DFT results

According to AMSET without the carriers' screening of phonons (r2SCAN's bands fitted to HSE06's, with spin-orbit coupling), Cu2ZnGeTe4 (Pc) (temperature: 600, bands: hse06, carriers: holes, doping: 19) has a Seebeck coefficient calculated with AMSET at 600 K and a hole concentration of 10¹⁹ cm⁻³ of 349 μV K⁻¹, a maximum p-type power factor at 600 K from AMSET of 35.0 μW/(cm K²), a maximum p-type power factor along the best axis at 600 K from AMSET of 37.0 μW/(cm K²), an AMSET p-type PF_best/PF_worst at 600 K and the optimal doping for the best axis of 1.1 and a p-type zT_max at 600 K for an assumed κ$_{lat}$ of 1.06.